Calculations on C-site Li in 3C-carborundum in F-43m (charge +3, Li relaxed off the site, like an interstitial beside a vacancy, no free-carrier scattering, 1e20 defects/cm³, 300 K, relaxation-time approximation) with PBEsol (partly with r2SCAN force constants) + T-matrix and Boltzmann transport (remark: the same calculation in r2SCAN missed its lab check on dopants that give free carriers; the defect's scattering is probably a little low; may not be converged in the phonon mesh; from a small supercell, whose images affect the defect strongly) yield a 50% accumulation frequency of the lattice thermal conductivity of 2.0 THz and a phonon mean-free-path threshold below which 50% of heat conduction occurs of 2100 nm.